Crystal & Symmetry & System & Method & Heat of solution of Sb on C's site [eV] & Heat of solution of Sb on C's site at saturation [eV] & Change of volume by one atom of Sb on C's site [Å³] \\
\hline
Ti2V3C4 & C2/m & dilute Sb solute & r2SCAN & 6.11 & 6.28 & 20.3 \\